Calculated properties

barium cobalt sulfide BaCo₂S₃ [Cmcm, no. 63]
functional: r2SCAN+rVV10
density of states within about 0.4 eV of the Fermi energy: 0.494 states/eV per atom
spin polarization near E_F: -53.13 %
highest spin moment of any atom: 2.301 Bohr magnetons